DFT-HSE06 predicts that a boron interstitial in tungstenite (S2W) [P63/mmc, #194] (remark: a lower state may be missing; a charge may not be stable; this method missed its lab check) has a (+1/0) CTL above the VBM of 0.33 eV, a (+1/0) CTL below the CBM of 1.26 eV, a (0/−1) CTL above the VBM of 0.50 eV and a (0/−1) CTL below the CBM of 1.09 eV.
ωB97M-V/SMD//B3LYP-D4 with no outer waters gives [Ni(C5HF6O2)(H2O)4]⁺ dissolved in water (octahedral, triplet, ligand bound by 2 carbonyl O; ligand, in any protonation state: hexafluoroacetylacetonate) a highest occupied orbital eigenvalue εH of -9.504 eV, a LUMO energy (may be a diffuse state) of -0.324 eV, a continuum-model energy of solvation of -314.1 kJ/mol and an electric dipole moment μ (centre-of-mass origin) of 15.03 D.
HISS predicts that a tin dopant on a silicon site in orthorhombic N2OSi2 [Cmc21, #36] (total magnetic moment 0 μB for q = 0 and 1 μB for q = -1) (remark: one charge is never the lowest (negative U); one vibration describes it poorly; such values missed their lab check) has a S (q = 0, from the q = -1 geometry) of 69, an energy of the effective phonon mode at charge 0, 1D configuration coordinate for the 0/-1 transition of 26 meV, a S (q = -1, from the q = 0 geometry) of 50, an energy of the effective phonon mode at charge -1, 1D configuration coordinate for the 0/-1 transition of 31 meV and a full width at half maximum of the emission band at 0 K for hole capture at charge -1 of 0.63 eV.
DFT-PBEsol predicts that a molybdenum interstitial in 4H-CSi (4H phase, charge q = 0) (remark: from a small supercell, whose images affect the defect strongly; the force constants are rough) has an on-site force constant of Mo along the softest direction of 25.2 eV/Å², an on-site IFC of Mo (intermediate axis) of 47.2 eV/Å² and a maximum principal value of the onsite force-constant tensor Φii of the molybdenum atom of 47.2 eV/Å².
B3LYP-D4/C-PCM with no outer waters gives the aqueous [Ru(C6H6NO6)(H2O)2] complex (octahedral, doublet, ligand bound by 1 amine N and 3 carboxyl O; ligand, in any protonation state: nitrilotriacetate) a bond length r(O-H) at the H bearing the most positive charge of 0.973 Å, an E_ZPE of 485.1 kJ/mol and a coordination number of Ru of 6.
HSE06 (relaxed in HSE06) predicts that N on O's site in amorphous In-Ga-Zn oxide (In:Ga:Zn = 1:2:1) (mean over sites) (remark: a learned potential made the glass; not checked against measurements, and a related check on crystals missed; the RPA puts such levels lower in energy) has a (+1/−1) CTL below the CBM of 1.00 eV.
r2SCAN+rVV10//rev-vdW-DF2 gives the reaction 5/3 Al(C2H5)3(g) + 1/2 [CoCl2]2(g) → CoAl(s) + 2/3 AlCl3(g) + 5 C2H4(g) + 5/2 H2(g) (remark: this method missed its lab check, putting depositions too far uphill) a ZPE-uncorrected reaction energy (electronic energies only) of 1.59 eV, a Gibbs free energy of reaction at 200 °C and 1 bar partial pressure of each gas of -2.55 eV, a Gibbs free energy of reaction at 300 °C and 1 bar partial pressure of each gas of -3.27 eV and a Gibbs free energy of reaction at 400 °C and 1 bar partial pressure of each gas of -3.98 eV.
r2SCAN with semicore states predicts that an O atom (bonded to 4 Zn at 1.93 to 2.04 Å) in amorphous indium-zinc oxide (1:5 In:Zn) (no defects, quench #1) (remark: such values missed their lab check; a learned potential made the glass) has a C_Q (e²qQ/h) of ¹⁷O of 3.00 MHz.
r2SCAN on r2SCAN+rVV10 geometries gives an I atom (bonded to Hf of the surface; accepting an H bond from O) of reacted HI (split into I (on Hf) and H (on O)) on surface-hydroxylated m-HfO2(-111) (2.3 OH_t and 2.3 OH_br per nm²) (surface concentration Γ = 0.76 nm⁻²) (remark: other products may be lower) a Bader atomic charge q(I) in the electronic ground state of -0.65 e, an I Bader charge (core-hole state, incl. hole charge) of 0.09 e and a screening electrons gained by the adsorbate with the core hole (Bader count, which overstates charge transfer) of 0.26.
RPBE gives Cl at the Ir(111)/α-Al2O3(0001) coincidence interface with Al-terminated α-Al2O3 (one solute per 0.77 nm² of interface, lattice-matched at 3:1 surface cells with a 30° twist, mismatch strain of -1.1% and -1.1% taken up by Al2O3) (remark: the same calculation in r2SCAN missed its lab check; an idealized interface, with no sites tried inside the Al2O3; the cell's two interfaces act on each other across the thin layer) a Rice-Wang ΔW_sep per solute, solute retained on the cleaved Ir surface (< 0 embrittling) of -3.82 eV.
RPBE//rev-vdW-DF2 gives BH2OC(CH3)(CHC(CH3)(O)) on the (321) surface of molybdenum (remark: the same calculation in rev-vdW-DF2 missed its lab check) an energy of adsorption (negative = exothermic) of -1.84 eV and an energy of formation from BH3(g), H2O(g), CH4(g) and H2(g) of 2.81 eV.
DD-PBE0 on r2SCAN+rVV10 geometries gives a rutile cell of 8 TiO2 formula units with 1 Ti replaced with Al and 1 H inserted interstitially (most energetically favorable configuration examined, (110) film with +2% biaxial misfit strain, symmetry P1) (remark: not checked against measurements) a calculated band-gap energy of 3.5 eV.
r2SCAN+rVV10 + transition-state theory with a kT/h prefactor predicts that an As dangling bond (backed by one As, one Ga and one In) near the interface of Al2O3 on As-terminated In0.5Ga0.5As(001) (1.4 Å into the In0.5Ga0.5As from interface 2, the lower As-terminated (001) face of In0.5Ga0.5As against Al2O3, total charge 0, reaction: among the atoms of As• + H2O, a step that breaks O-H and forms As-H) (remark: one path at one site in one model; a more direct path may be much lower; not checked against measurements) has a log10 of the backward rate constant in s⁻¹, including ZPE correction, at 125 °C of 9.9 and a log10 of the backward rate constant in s⁻¹, including ZPE correction, at 400 °C of 11.4.
rev-vdW-DF2 predicts that the reaction Al(acac)(CH3)* → Al(CH3)* + acac* on Rh(111) (acac: acetylacetonate) (remark: this method puts whole depositions too far uphill) has a ΔE_rxn (species adsorbed separately) of 1.02 eV.
rev-vdW-DF2 gives SiMe3(NMe2) adsorbed on TiN(111), with a full layer of O in the places of the next N, and H on one O in three (1.08 intact molecules per nm²) (remark: not checked against measurements; an idealized termination) an adsorption energy, defined as E(adsorbate/surface) − E(surface) − E(free adsorbate) of -1.12 eV.
RPBE//r2SCAN+rVV10 gives the removal of one surface atom as H2O(g) on initially bare wurtzite ZnO(10-10), after adsorbing 11.9 H per nm² (1.34 nm² cell) (remark: not checked against measurements; an upper bound) a removal energy at the easiest site found, with any ligands taken from the surface of 0.75 eV.
ωB97X-D3(BJ) predicts that gaseous PEt2 (name: diethylphosphorus) has a distance from the phosphorus centre to a ligand carbon atom of 1.845 Å and an angle subtended at P by two C atoms of 99 deg.
r2SCAN+rVV10//rev-vdW-DF2 predicts that the reaction SiH2N(C(CH3)(NCH(CH3)2))(CH(CH3)2)* → iPr-amd* + SiH2* on Co/Si-terminated CoSi2(110) (iPr-amd: N,N'-diisopropylacetamidinate) (remark: not checked against measurements) has a ΔE_rxn (species adsorbed separately) of -0.28 eV.
DFT-PBEsol gives tetragonal (P42/nmc) HfO2 with La on 6.25% of the cation sites and compensating vacancies on 1.56% of the O sites (clamped to the polar phase's (111) plane at 0% biaxial strain, in its own lowest orientation, one quasi-random Hf30La2O63 cell) (remark: the same calculation in r2SCAN+rVV10 missed its lab check; the tetragonal cell is distorted, and is tetragonal only on average) a tr(ε^S)/3 (static, relative) of 34.1, a zero-frequency out-of-plane permittivity, strain-clamped, with the fourfold axis roughly 55° from the film normal of 36.5, a minimum principal static dielectric constant (clamped, constant strain) of 24.4, an intermediate principal component of the static permittivity tensor (clamped) of 31.5 and an ε_max^S (static, largest principal value) of 46.5.
rev-vdW-DF2 predicts that the reaction Co(Cp)* + O* → Co(cyclo[CCHCHCHCH])* + OH* on Co(0001) (remark: this method puts whole depositions too far uphill) has a ΔE_rxn (species adsorbed separately) of 0.41 eV.
r2SCAN+rVV10 predicts that the reaction O-H* + HfCp(OMe)3 → O-Hf(C5H5)(OMe)2* + MeOH (HfCp(OMe)3 = (cyclopentadienyl)trimethoxohafnium) on β-Si3N4(0001) with 6.0 OH and 6.0 NH per nm² (1.50 nm² cell) (remark: not checked against measurements; the slab has a lower form) has a ΔE_rxn (separated reactants → adsorbed products) of -1.66 eV, an overall energy change of reaction from isolated reactants to isolated products of -0.94 eV and a desorption energy of the gaseous by-product of 0.72 eV.
RPBE//rev-vdW-DF2 gives the cyclo-C(CHCH3)CHCHCHCH adsorption structure on NiSi(111) with Ni/Si surface termination (remark: the same calculation in rev-vdW-DF2 missed its lab check) an energy of adsorption (negative = exothermic) of -0.95 eV and a reaction energy of formation from gaseous CH4 and gaseous H2 of 8.08 eV.
ωB97M-V//ωB97X-D3(BJ) predicts that gaseous CuCl(vtms) (name: chloro(vinyltrimethylsilane)copper) has a Cl 3p AO contribution to the ionized MO (vertical ionization) of 56 %, a Cu 3d AO contribution to the ionized MO (vertical ionization) of 41 % and an RMS radius of the orbital vacated by vertical ionization of 1.6 Å.
optB88-vdW//rev-vdW-DF2 gives surface-bound (CH3)3CN on the Si-terminated (112) plane of tetragonal-phase MoSi2 (simulation cell of 1.24 nm² in the surface plane) (remark: not checked against measurements) an integral formation energy per adsorbate at 0.8 nm⁻² coverage, vs. CH4(g), NH3(g) and H2(g) of 1.59 eV, an integral formation energy per adsorbate at 1.6 nm⁻² coverage, vs. CH4(g), NH3(g) and H2(g) of 1.62 eV, an integral formation energy per adsorbate at 2.4 nm⁻² coverage, vs. CH4(g), NH3(g) and H2(g) of 1.77 eV, an integral formation energy per adsorbate at 3.2 nm⁻² coverage, vs. CH4(g), NH3(g) and H2(g) of 1.97 eV and an integral formation energy per adsorbate at 4.0 nm⁻² coverage, vs. CH4(g), NH3(g) and H2(g) of 2.32 eV.
HSE06 on r2SCAN geometries predicts that an O vacancy holding one H (charge 0; as H on metal; the missing O was bonded to 3 Ga; nearest metals Ga at 1.6 Å, Ga at 2.0 Å, Ga at 2.1 Å, Ga at 3.3 Å and Ga at 3.4 Å) in a-Ga2O3 (remark: not checked against measurements; a learned potential made the glass; this form is never the stable one in HSE06) has a square root of the second central moment of the full EPR spectrum due to In, Ga and H hyperfine interactions of 83.2 mT, a root-mean-square width of the entire electron spin resonance spectrum arising from indium, gallium and hydrogen hyperfine interactions (neglecting the nucleus that broadens it most) of 38.5 mT and a spin-density participation ratio normalised to a cell of about 180 atoms of 0.045.
CCSD(T)//ωB97X-D3(BJ) gives the silylation channel of the gas-phase TiI4 + SiH4 reaction leading to Ti(SiH3)I3 + HI (remark: not checked against measurements) a H(products) − H(reactants) at 298 K of 161.4 kJ/mol.
r2SCAN-D4//ωB97X-D3(BJ) gives the gas-phase dissociative electron attachment e⁻ + Ti(CF3)(OMe)3 → Ti(OMe)3 + CF3⁻ (remark: not checked against measurements) a thermochemical threshold at 0 K of 1.15 eV.
r2SCAN+rVV10 predicts that La-doped, O-deficient tetragonal Hf0.5Zr0.5O2 (P42/nmc) with La on 6.25% of cation sites and compensating vacancies on 1.56% of O sites (coherent with the (111) plane of the polar phase at -1% biaxial strain, in its own most stable orientation, one SQS supercell (Hf15Zr15La2O63)) (remark: the tetragonal cell is distorted, and is tetragonal only on average) has an average volume per cation of 34.12 Å3 and a mean in-plane stress (tensile positive) of 0.0 GPa.
r2SCAN-D4//PBE0-D3(BJ) predicts that the gas-phase reaction Bi(OEt)3 → BiH(OEt)2 + MeCHO (remark: not checked against measurements) has a molar enthalpy of reaction, Δ_rH_m, at 298 K of 108.1 kJ/mol.
CCSD(T)//ωB97X-D3(BJ) gives the gas-phase dissociative electron attachment e⁻ + AsMe2(NHMe) → AsMe(NHMe)⁻ + CH3 (remark: not checked against measurements) a thermochemical threshold at 0 K of 1.95 eV.
harmonic transition-state theory on r2SCAN+rVV10//rev-vdW-DF2 predicts that the TiSi2(131) surface step SiClI2(ad) → SiClI(ad) + I(ad) (Strukturbericht C54, Si/Ti-terminated, cell edges a < b < c) (remark: the same calculation in rev-vdW-DF2 missed its lab check on barriers) has a log10(kf/s⁻¹) at 200 °C of 12.0, a log10(kf/s⁻¹) at 300 °C of 12.1, a log10(kf/s⁻¹) at 400 °C of 12.1 and a log10 of the reverse rate coefficient in s⁻¹ per surface site at 300 °C, for unit coverages of the reacting species of 0.8.
DFT-r2SCAN gives the F-for-O substitution in amorphous In-Zn oxide with 1 In to every 2 Zn (at an O site with original bond lengths of 1.92, 1.99 and 2.08 Å (Zn–O) and 2.10 Å (In–O)) (remark: a learned potential made the glass; not checked against measurements; one site in one model; a lower form of another sort isn't counted) a reaction energy ΔE for V_O (charge 0) + ½F2 → filled site (charge +1) with EF at the conduction band minimum (negative if favourable) of -4.04 eV and a reaction energy ΔE for V_O (charge +2) + ½F2 → filled site (charge +1) with EF at the conduction band minimum (negative if favourable) of -3.26 eV.